DFT results

Q: What does DD-PBE0 on HSE06 geometries give for a manganese-for-gallium substitution adjacent to a gallium-site vacancy in GaN (charge 0, spin 5/2, about Cs symmetry, nucleus: Ga with 4 N at 1.95 Å, 3.19 Å from the atom with the most spin, mean of 2 alike) (remark: may be spin-contaminated; the isotropic part lacks core polarization)?
A: The A_iso(⁶⁹Ga) is 8.63 MHz and the axial hyperfine coupling constant b of ⁶⁹Ga (with A∥ = a + 2b) is 0.62 MHz.